interstitial C at the Σ9 (221)[1-10] symmetric tilt grain boundary in fluorite CoSi2, 1 solute atom per 1.27 nm² by r2SCAN meta-GGA (remark: not checked against measurements; it's nearly two separate defects in one place; on the faces it's nearly two separate defects) => free-surface segregation energy from its most stable form, which pushes one Co off its site into an interstice, in bulk CoSi2 (negative if bound) (solute left where the cleavage finds it) -0.17 eV